C2Hf3Sb (space group P63/mmc), (0001) biaxial strain, ε = -0.75% by BEEF-vdW → density of states within about 0.4 eV of the Fermi level 0.334 states/eV per atom, energy relative to the unstrained cell 1.890 meV/atom, mean in-plane stress, positive in tension -2.499 GPa
AgBiMn (space group P4/nmm) by DFT (r2SCAN) → density of states within about 0.4 eV of the Fermi level 0.315 states/eV per atom, largest spin moment on one atom 3.973 μB
MnAl6 (space group Cmcm), +3.6% shear strain between [001] and [100] by vdW-DF-cx → density of states within about 0.4 eV of the Fermi level 0.338 states/eV per atom
C3GeSi3 (space group R3m), at 2.5 GPa by DFT (r2SCAN) → density of states within about 0.4 eV of the Fermi level 0.165 states/eV per atom
ordered In4BiAs0.5P1.5 (space group Pm) by DFT (r2SCAN) → density of states within about 0.4 eV of the Fermi level 0.338 states/eV per atom, shear modulus (Hill average) 22.29 GPa, Young's modulus (Hill average) 58.82 GPa, Poisson's ratio (Hill average) 0.320, longitudinal speed of sound in a polycrystal 3.443 km/s, transverse speed of sound in a polycrystal 1.773 km/s
C3MoTaTi2 (space group P-1), (010) biaxial strain, ε = +0.5% by DFT (r2SCAN) → density of states within about 0.4 eV of the Fermi level 0.418 states/eV per atom, energy relative to the unstrained cell 0.849 meV/atom, mean in-plane stress, positive in tension 2.262 GPa
Yb3Ag2HgGe3 (space group Cm) by DFT (r2SCAN) (remark: doubtful: the average over energy may be far from the value at the Fermi level itself, and can even change the other way) → density of states within about 0.4 eV of the Fermi level 4.456 states/eV per atom
B4MgSi (space group Immm) by DFT (r2SCAN) → density of states within about 0.4 eV of the Fermi level 0.139 states/eV per atom, energy relative to the P6/mmm order -21.67 meV/atom
HfZrV2Se8 (space group P2/m), at 3 GPa by r2SCAN+D3(BJ) → density of states within about 0.4 eV of the Fermi level 0.391 states/eV per atom, spin polarisation near the Fermi level 65.56 %, largest spin moment on one atom 1.436 μB
CrV2WN4 (space group P-6m2), P-6m2 order with 18% unlike pairs by DFT-PBEsol → density of states within about 0.4 eV of the Fermi level 0.497 states/eV per atom
Fe4MnPt3 (space group Pm), (001) biaxial strain, ε = -1% by hybrid DFT (HSE06) → density of states within about 0.4 eV of the Fermi level 0.323 states/eV per atom, largest spin moment on one atom 3.914 μB
In3Mg2MnS8 (space group R-3m), at 0.5 GPa by DFT-PBEsol → density of states within about 0.4 eV of the Fermi level 0.174 states/eV per atom, spin polarisation near the Fermi level 61.08 %, largest spin moment on one atom 3.638 μB
Cd3Pb3S2Te4 (space group P4mm) by vdW-DF2 → density of states within about 0.4 eV of the Fermi level 0.273 states/eV per atom
ordered HfS1.25Te0.75 (space group P3m1) by MGGAC → density of states within about 0.4 eV of the Fermi level 0.211 states/eV per atom
NTe (space group Cmcm) by r2SCAN+D3(BJ) → density of states within about 0.4 eV of the Fermi level 0.206 states/eV per atom
CrCu2Se4Si (space group Pmn21), (100) biaxial strain, ε = +1.2% by DFT (r2SCAN) → density of states within about 0.4 eV of the Fermi level 0.308 states/eV per atom, spin polarisation near the Fermi level 96.04 %, largest spin moment on one atom 3.851 μB, energy relative to the unstrained cell 1.826 meV/atom, mean in-plane stress, positive in tension 1.038 GPa